{"formula": "2H-WS2 (space group P63/mmc) with Nb replacing 2% of the W atoms (3.7×10²⁰ cm⁻³)", "case": "bulk layered crystal, periodic array of neutral dopants, at the undoped r2SCAN+rVV10 lattice, site symmetry -6m2", "xc": "r2SCAN+rVV10", "remark": "not checked against measurements", "mean NN distance dNN of Nb [Å]": 2.449, "Nb displacement from the substitutional site [Å]": 0.00, "mean NN distance dNN of the replaced atom (undoped host) [Å]": 2.409}
{"formula": "hexagonal ZnO (P63mc) in which Nb substitutes for 2.08% of the Zn (dopant concentration 8.8×10²⁰ cm⁻³)", "case": "periodic array of neutral dopants, at the undoped r2SCAN lattice, site symmetry m", "xc": "DFT-r2SCAN", "remark": "not checked against measurements; another form is close in energy, and other methods may prefer it", "mean NN distance dNN of Nb [Å]": 1.964, "smallest interatomic separation between Nb and its nearest neighbors (NN) [Å]": 1.922, "d_max(Nb–NN) [Å]": 2.024, "Nb displacement from the substitutional site [Å]": 0.26, "net magnetisation per impurity atom [Bohr magnetons]": 1.06, "mean NN distance dNN of the replaced atom (undoped host) [Å]": 1.973}
{"formula": "SnO2 (tetragonal, P42/mnm) with 2.08% Nb occupancy of the Sn site (5.7×10²⁰ cm⁻³)", "case": "periodic array of neutral dopants, at the undoped r2SCAN lattice, site symmetry mmm", "xc": "DFT-r2SCAN", "remark": "not checked against measurements", "mean NN distance dNN of Nb [Å]": 1.999, "smallest interatomic separation between Nb and its nearest neighbors (NN) [Å]": 1.996, "d_max(Nb–NN) [Å]": 2.005, "Nb displacement from the substitutional site [Å]": 0.00, "mean NN distance dNN of the replaced atom (undoped host) [Å]": 2.064}